Computed values

Formula & Case & Theory & Remark & Mean effective coordination number of La & Mean bond length of La [Å] & Mean Bader charge of La [e] & Mean number of cations bound to F & Mean bond length of F [Å] & Mean Bader charge of F [e] \\
\hline
a free-standing (101) film of 6 cation layers cut from tetragonal (P42/nmc) Hf0.5Zr0.5O2 & indexed on a 3.6 × 3.6 × 5.2 Å cell, Hf and Zr in alternate planes, bare, doped with 1 La for Hf and 1 F for O per 45 Å² cell, dopants in the second cation layer & r2SCAN+rVV10 & not checked against measurements; includes a move of the F to the surface & 7.9 & 2.431 & 2.15 & 3 & 2.250 & -0.80 \\